Calculated properties

transition-state theory on rev-vdW-DF2//r²SCAN+rVV10 (no better than guessing on published processes) run on bare W(110) versus amorphous Si₃N₄ with surface densities of 4.3 nm⁻² NH₂ and 4.3 nm⁻² NH, initial uptake of TaCl5 after the inhibitor aniline (100 Pa; a full layer wherever it stays), precursor partial pressure 10 Pa (remark: this method missed its lab check on sticking probabilities; first steps on ideal surfaces, not a film's selectivity; one patch of a glass that a learned potential made; the slab has a lower form; this approach missed its lab check on selectivity; uptake on W(110) may be too high) finished: base-10 logarithm of the uptake rate on W(110) relative to Si₃N₄ at 250 °C = 0.0, base-10 logarithm of the uptake rate on W(110) relative to Si₃N₄ at 400 °C = 0.0, base-10 logarithm of the uptake rate on W(110) relative to Si₃N₄ at 550 °C = 0.4